DFT results

| Crystal | Symmetry | Functional | Formation energy [eV/atom] |
|---|---|---|---|
| trigonal BaCa2O3 (barium calcium oxide) | P-3m1 | r2SCAN0 | -2.97 |